DFT results

## In-Zn-O in the amorphous phase (In:Zn at. ratio 1:1), O atom (bonded to 3 In and 1 Zn at 2.07 to 2.20 Å), non-defective cell, melt-quench realization 5
DFT-r2SCAN results
remark: such values missed their lab check; a learned potential made the glass
electric quadrupole coupling constant C_Q of the O-17 nucleus: -2.34 MHz
asymmetry parameter η of the electric field gradient tensor: 0.29